Simulation summary

Compound & Symmetry & Case & Theory & Remark & Result \\
\hline
an antiparallel bilayer of PtS2 in AbC AcB stacking & - & at +2% biaxial strain, sites lettered from the bottom, anions in capitals & HSE06-D3(BJ) on r²SCAN+rVV10 geometries & not checked against measurements & electrostatic potential step (vacuum above minus below) 97.4 mV \\
anatase TiO$_{2}$ supercell of 16 formula units with 2 Ti replaced by Al and 1 O vacancy & - & one SQS supercell relaxed to zero stress, P1 symmetry & HSE06 on r²SCAN+rVV10 geometries & not checked against measurements & calculated band gap 3.96 eV \\
cleavage of the Si–Ge bond by HF in water for the SiH(SiH$_{3}$)$_{2}$-GeH$_{3}$ cluster model of SiGe & - & 3 additional explicit water molecules, 1 M etchant, associative mechanism & ωB97M-V/SMD//B3LYP-D4 & this method missed its lab check; ωB97M-V's barriers for Ge and SiGe are far above those from measured etch rates & Gibbs energy barrier at 25 °C (largest rise from the reactants or any minimum reached first) 106.1 kJ/mol; log10 of the Eyring rate per bond in s⁻¹ (25 °C, 1 mol/L of etchant) -5.8; log10 of the second-order Eyring rate constant per bond in L mol⁻¹ s⁻¹ (25 °C, dilute limit) -5.8 \\
clean W(110) & - & reaction HfCp(NMe2)3 → C11H22HfN3* + H* (by C-H scission; HfCp(NMe2)3 = (cyclopentadienyl)tris(dimethylamido)hafnium) at a full inhibitor layer of 1,3-dimethylimidazol-2-ylidene (bound by IMe → C5H7N2* + ½ H2; 3.4 per nm²), surface cell area 1.48 nm², p = 10 Pa & transition-state theory on r²SCAN+rVV10 & not checked against measurements; a product has no bond to the surface, and might desorb; an unconfirmed saddle; assumes that the H is carried off; with estimated vibrations & log10 of the net rate per site in s⁻¹, ignoring competing reactions (150 °C) -18.3; log10 of the net rate per site in s⁻¹, ignoring competing reactions (250 °C) -16.2; log10 of the net rate per site in s⁻¹, ignoring competing reactions (350 °C) -14.7 \\
CH3CHNHCH3 adsorbed on Co/Si-terminated CoSi2(110) & - & - & rev-vdW-DF2 & - & shortest bond from adsorbate C to surface Si 1.96 Å; shortest bond from adsorbate N to surface Si 1.99 Å; C-C bond length within the adsorbate 1.52 Å; longest C-N bond length within the adsorbate 1.50 Å \\
interstitial H2O (molecular or as 2 OH) in amorphous InGaZnO$_{4}$ quenched at 3 K/ps & - & at a site beside a void where it rests at charge 0 as two hydroxyls, with O bonded to Zn at 1.94 Å, Zn at 2.10 Å, In at 2.24 Å, and O bonded to Zn at 2.13 Å, In at 2.23 Å, In at 2.26 Å & DFT-r2SCAN & a learned potential made the glass; not checked against measurements, and a related check on crystals missed; one site in one model & energy as two hydroxyls less that as the whole molecule -0.56 eV \\
unsupported 6-cation-layer ZrO$_{2}$ (100) slab cleaved from the centrosymmetric orthorhombic Pbcn phase & - & lattice allowed to relax in the film plane, areas evaluated as cut, nothing adsorbed, axes of the 5.0 × 5.6 × 5.2 Å cell & r²SCAN+rVV10 & this method missed its lab check; the Pbcn crystal isn't quite a minimum; the film left that phase as it relaxed, and what it became depends on the search & change from the bulk in the spacing between cation layers 1 and 2 (counted from the face with the higher vacuum level) 1.4 %; change from the bulk in the spacing between cation layers 2 and 3 (counted from the face with the higher vacuum level) 8.0 %; change from the bulk in the spacing between cation layers 3 and 4 (counted from the face with the higher vacuum level) -5.7 %; change from the bulk in the spacing between cation layers 4 and 5 (counted from the face with the higher vacuum level) 8.4 %; change from the bulk in the spacing between cation layers 5 and 6 (counted from the face with the higher vacuum level) -8.3 % \\
aqueous cleavage of the Si-Si bond of SiH3-SiH3 (a cluster model of silicon) by HO2⁻ (keeping its O-O bond) & - & 3 additional explicit water molecules, 1 M etchant, associative mechanism & LC-ωPBE-D3(BJ)/SMD//B3LYP-D4 & this method missed its lab check; the change with temperature is unreliable & log10 of the Eyring rate per bond in s⁻¹ (80 °C, 1 mol/L of etchant) 0.5 \\
KRh$_{2}$P$_{2}$ & I4/mmm & r2SCAN-relaxed structure & DFT-HSE06 & - & product ρλ of resistivity and mean free path (constant mean free path, along a) 17.3 ×10⁻¹⁶ Ω m²; product ρλ of resistivity and mean free path (constant mean free path, along c) 306 ×10⁻¹⁶ Ω m²; product ρλ of resistivity and mean free path (constant mean free path, from the conductivity's mean over directions) 25.2 ×10⁻¹⁶ Ω m² \\
Yb in place of Hf at the 180° domain wall on (010) in polar orthorhombic (Pca21) Hf0.5Zr0.5O2 & - & with the tetragonal pattern reversed and the polar layers in register, which is locally Pbca, cations ordered in planes that alternate along c, charge -1, defect at (0, 0, 0) of the non-polar parent's cell, one defect per 53 Å² of wall, wall moving with oxygen crossing the cation plane & LDA on r²SCAN+rVV10 geometries & not checked against measurements & barrier for the same area of wall without the defect 0.766 eV \\
CaTiO$_{3}$ with the perovskite structure & - & (001) layer, -3% equibiaxial strain, Pm space group, pc axes a ≤ b & PBEsol on r²SCAN+rVV10 geometries & not checked against measurements & mean Born effective charge of O along a -3.10 e; mean Born effective charge of O along b -3.09 e; mean Born effective charge of O along c -2.75 e \\
hydroxylated rutile SnO2(110), with 4.7 terminal OH and 4.7 bridging OH per nm², after replacing 4.7 OH per nm² by F & - & reaction OH(surface) + 1/2 F2(g) → F(surface) + 1/2 O2(g) + 1/2 H2(g), 1.29 nm² supercell & r²SCAN+rVV10 & not checked against measurements; sensitive to the slab's thickness & mean reaction energy (from zero up to this coverage) -0.56 eV \\
gas-phase dissociative electron attachment e⁻ + SnCl2(SMe2) → SnCl2⁻ + Me2S & - & - & B2GP-PLYP-D3(BJ)//ωB97X-D3(BJ) & not checked against measurements & thermochemical threshold energy at 0 K -0.64 eV \\
the gas-phase dissociative ionization e⁻ + GaCl(NEt2) → Ga(NEt2) + Cl⁺ + 2 e⁻ & - & - & ωB97M-V//ωB97X-D3(BJ) & not checked against measurements & thermochemical threshold energy at 0 K 15.42 eV \\
Sn$_{4}$As$_{3}$ & R-3m & r2SCAN-relaxed structure & LAK & without dispersion, so weakly bound layers or chains may lie too far apart & mean Fermi velocity 9.49 ×10⁵ m/s \\
Co & P6$_{3}$/mmc & randomly located carbon interstitial defects (C_i), 6.2 per 100 host sites, ferromagnetic initial configuration & DFT-PBEsol & - & density of states at the Fermi level 0.88 states/(eV atom) \\